{"compound": "Ga5N2As2Sb", "space_group": "R3m, rhombohedral", "method": "HLE17", "calculated Eg [eV]": 0.00}
{"compound": "Ag2ScF5", "space_group": "Immm, orthorhombic", "method": "r2SCAN+D3(BJ)-ATM", "calculated Eg [eV]": 2.02}
{"compound": "K2GaScO4", "space_group": "P2/m, monoclinic", "method": "DD-PBE0", "calculated Eg [eV]": 5.95}
{"compound": "AuGaI4", "space_group": "I-4", "method": "GW (G0W0 from r2SCAN)", "calculated Eg [eV]": 3.43}
{"compound": "ordered K0.5Na0.5Mg0.25Zn0.75P", "space_group": "Fmm2, orthorhombic", "method": "RS-DDH", "calculated Eg [eV]": 1.72}
{"compound": "HfPt3B", "space_group": "Pm-3m", "system": "on the lattice of HfRh3B", "method": "HSE", "calculated Eg [eV]": 0.00}
{"compound": "PdCu2In", "space_group": "P4/mmm, tetragonal", "method": "HSEsol", "calculated Eg [eV]": 0.00}
{"compound": "MgCdCu", "space_group": "P4/nmm, tetragonal", "method": "SCAN+rVV10", "calculated Eg [eV]": 0.00}
{"compound": "MgGa2Te4", "space_group": "R-3m, rhombohedral", "method": "r2SCAN+D3(BJ)", "calculated Eg [eV]": 0.30}
{"compound": "InGa2Al3As6", "space_group": "P3m1", "system": "+4.5% biaxial strain in the (0001) plane, other dimensions held", "method": "GGA-PBEsol", "calculated Eg [eV]": 0.18}
{"compound": "NiMgS2", "space_group": "P-4m2, tetragonal", "method": "r2SCAN+rVV10", "calculated Eg [eV]": 0.00}
{"compound": "ZnO (zinc monoxide)", "space_group": "P6_3mc, hexagonal", "method": "r2SCAN+SOC", "calculated Eg [eV]": 1.12, "experiment": "ZnO (phase not stated): band gap 3.37 eV (intrinsic ZnO)"}